| Formula | Space group | Case | Functional | Remark | Result |
|---|---|---|---|---|---|
| Ca2Pt2Cd | Immm | - | PBEsol + SOC | - | electron–phonon coupling constant λ 0.23; share of the total EPC constant due to the three lowest-frequency phonon branches 35 %; SC transition temperature (Tc) 0.00 K; Tc (anisotropic) 0.00 K; renormalized Sommerfeld coefficient γ0(1 + λep) 6.1 mJ/(K² mol of formula units); electronic density of states N(EF) for both spin directions 0.42 per eV per atom |
| BeP2N4 | R-3 | at 300 K | DFT (r2SCAN) | - | Λ_median of heat-carrying phonons 430 nm; median velocity of the phonons responsible for heat conduction 6.3 km/s; median τ of heat-carrying phonons 52 ps |
| PtGeS | Pca21 | - | DFT (r2SCAN) | - | shortest Ge–S bond length 2.33 Å; shortest Pt–Ge bond length 2.46 Å |
| MgNi2H3 | Cmce | - | r²SCAN + SOC | The undoped crystal's own electrons and holes change the coefficient by 10 μV/K or more up to 10²⁰ per cm³ at 300 K, up to 10²¹ at 600 K and up to 10²¹ at 900 K, and the second set's often at heavier doping and lower temperature too. Those values hang on the overlap, and on giving electrons and holes the same relaxation time. r2SCAN can close a real gap | Sa (undoped, 300 K) -3 μV/K; Sa (undoped, 600 K) -6 μV/K; Sa (undoped, 900 K) -10 μV/K; undoped thermopower at room temperature with ∇T along b 14 μV/K; undoped thermopower at 600 K with ∇T along b 31 μV/K; undoped thermopower at 900 K with ∇T along b 48 μV/K |
| SrLaCuTe2S | Cmcm | - | HSE06 + SOC | - | electrical conductivity per relaxation time σ/τ of the undoped material at 600 K 0.00011 ×10¹⁸ per Ω m s; electrical conductivity per relaxation time σ/τ of the undoped material at 900 K 0.0063 ×10¹⁸ per Ω m s |
| Ag2GaAlTe4 | I-4 | at 300 K | r²SCAN+rVV10 | - | third-order force as a percentage of the second-order force for classical thermal displacements 22; percentage of the inverse lifetime of heat-carrying phonons due to four-phonon collisions 26; Wigner coherence term as a percentage of total κL 5 |
| K3BP2 | C2/c | - | r²SCAN+rVV10 | - | max. phonon frequency 1179 cm-1; maximum longitudinal phonon frequency at the Gamma point 1179 cm-1; average phonon wavenumber 220 cm-1; Debye characteristic temperature from the first moment of the phonon spectrum 423 K; largest gap in the phonon spectrum 624 cm-1; zero-point energy 41.0 meV per atom |
| Sr2MnAsO6 | I4/m | at 600 K | r²SCAN+U | - | lattice thermal conductivity κL in the a direction 3.2 W/m-K; phonon thermal conductivity along b 3.2 W/m-K; lattice part of the thermal conductivity along c 2.1 W/m-K |
| NaHSeO4 | P21/c | - | DFT (r2SCAN) | - | wavenumber of the most intense Raman band 854 cm-1; percentage of the total Raman spectral area in the strongest line 25; scattering efficiency of the strongest Raman line 110 ×10⁻⁹ per cm per sr; total Raman scattering efficiency 430 ×10⁻⁹ per cm per sr; directionally averaged high-frequency permittivity 2.39 |
| BaMg(CO3)2 | R-3c | electrons | HSE06 + SOC | - | peak τ-scaled power factor σS²/τ at room temperature 6.7 ×10¹⁰ W/(m K² s); peak τ-scaled power factor σS²/τ at 600 K 20 ×10¹⁰ W/(m K² s); peak τ-scaled power factor σS²/τ at 900 K 34 ×10¹⁰ W/(m K² s) |
| Ge-III | - | holes | r²SCAN + SOC | The undoped crystal's own electrons and holes change the coefficient by 10 μV/K or more up to 10¹⁸ per cm³ at 600 K and up to 10¹⁹ at 900 K, and the second set's often at heavier doping and lower temperature too. Those values hang on the gap, and on giving electrons and holes the same relaxation time. r2SCAN usually makes a gap too narrow. HSE06 gives these bands a gap of 0.93 eV | S (900 K, doping 1e+18 cm⁻³) 8 μV/K; S (900 K, doping 1e+19 cm⁻³) 459 μV/K; S (900 K, doping 1e+20 cm⁻³) 305 μV/K; S (900 K, doping 1e+21 cm⁻³) 132 μV/K |
| Ba5Ta2O9(O2) | C2/c | electrons | r²SCAN + SOC | - | S (600 K, doping 1e+18 cm⁻³) -670 μV/K; S (600 K, doping 1e+19 cm⁻³) -472 μV/K; S (600 K, doping 1e+20 cm⁻³) -275 μV/K; S (600 K, doping 1e+21 cm⁻³) -103 μV/K |
| YAlTeO6 | P-31c | - | DFT (r2SCAN) | - | ΔE_hull 0.0 meV per atom; cohesive energy per atom 5.60 eV/atom; density 5.28 g/cm3; E_form (SOC) -2.588 eV/atom |
| wurtz-stannite AgCd2GaS4 | - | - | DFT (r2SCAN) | - | axial strain εa (%) at a volume strain of 1% 0.36; Δb/b (%) per 1% ΔV/V 0.35; axial strain εc (%) at a volume strain of 1% 0.29 |
| La2MnZrS6 | P21/c | - | r²SCAN and HSE06 | - | largest ωLO among the polar modes 363 cm-1 |
| Ca2MoO5 | C2 | - | DFT (r2SCAN) | signs depend on the cell's orientation | Pockels tensor component r61 2.04 pm/V; Pockels tensor component r32 1.04 pm/V; Pockels tensor component r43 0.98 pm/V; Pockels tensor component r22 0.70 pm/V; Pockels tensor component r12 0.30 pm/V; Pockels tensor component r52 -0.24 pm/V |